First-principles data

[strained cells' levels (r2SCAN, without spin-orbit coupling)] RuAsTe (P2₁/c): electrons' deformation potential = 3.6 eV
[HSE] CaCd₃O₄ (Cmmm): net magnetic moment = 0.00 μB/atom
[PBE0] thortveitite-type indium pyrosilicate: calculated least direct gap = 5.56 eV, calculated band gap with spin-orbit coupling = 5.49 eV, density = 5.02 g/cm³, energy above competing phases = -13 meV/atom; vs experiment: density 5112 kg/m³, or 5.112 g/cm³
[the bands' velocities (r2SCAN, with PBEsol's spin-orbit correction)] Pd₈In₂Sb (P4/mmm): plasma energy in r2SCAN, with any correction for spin-orbit coupling = 4.13 eV
[r²SCAN] magnesium thioaluminate (Fd3̄m): density = 2.60 g/cm³, energy above competing phases = 19 meV/atom, cohesive energy = 4.34 eV/atom
[r2SCAN+U] SrMn2F6 (P-31m), (2-1-12) surface: surface energy = 0.52 J/m2
[r²SCAN] CeFe₄Al₈ (I4/mmm): net magnetic moment = 0.02 μB/atom
[r2SCAN+U with the gap of HSE06, with independent particles] V2(SO4)3 (P21/c): film's extinction coefficient k at 193 nm = 0.27, film's refractive index n at 193 nm = 1.94